Computed values

Hf₆VSb₂ [P31m, #157], neutral vanadium-on-Sb antisite, 27 atoms per supercell
functional: PBEsol
average DOS within approximately ±0.4 eV of the Fermi level: 0.893 states/eV per atom

Hf₂Rh [Fd3̄m, #227], Zr at the Hf position (6-fold site), 1 in every 16 substituted
functional: HSEsol
average DOS within approximately ±0.4 eV of the Fermi level: 0.628 states/eV per atom

LaFe₂Si [R3m, #160], neutral Si-on-Fe antisite (site 1 of 2), 32 atoms per supercell
functional: MGGAC
average DOS within approximately ±0.4 eV of the Fermi level: 0.693 states/eV per atom
spin polarisation of the electronic states near the Fermi level: -32.00 %
maximum site-projected spin moment: 2.630 Bohr magnetons

CoAu₂AgIn [P3m1, #156], Al at the Co position, 1 in every 6 substituted
functional: HISS
average DOS within approximately ±0.4 eV of the Fermi level: 0.303 states/eV per atom
spin polarisation of the electronic states near the Fermi level: -9.15 %
maximum site-projected spin moment: 2.638 Bohr magnetons